DFT results

PBEsol on HSE06 geometries gives the nitrogen–vacancy centre in carbon (C) [Fd-3m] (charge -1, spin 1, about C3v symmetry, nucleus: C with 4 C at 1.53 to 1.55 Å, 2.44 Å from the atom with the most spin, mean of 3 alike) an isotropic ¹³C hyperfine coupling constant of 13.5 MHz, an anisotropic ¹³C HFC A_aniso (A∥ = A_iso + 2A_aniso) of 1.78 MHz and an atomic spin population (Voronoi partitioning) of 0.028 electrons.
DD-PBE0 on HSE06 geometries gives Ga substituting for Si in 4H-carborundum [P63mc] (4H polytype, charge 0, spin 1/2, on the hexagonal site of Si, about C1 symmetry, nucleus: C with 4 Si at 1.89 to 1.90 Å, 6.05 Å from the atom with the most spin) an isotropic ¹³C hyperfine coupling constant of 4.64 MHz, an anisotropic ¹³C HFC A_aniso (A∥ = A_iso + 2A_aniso) of 6.74 MHz and an atomic spin population (Voronoi partitioning) of 0.059 electrons.